Simulation summary

DFT-r2SCAN run on RhMn3N antiperovskite finished: density = 7.73 g/cm³, energy above competing phases = -20 meV/atom, cohesive energy = 4.50 eV/atom, states at Fermi level = 0.39 per eV per atom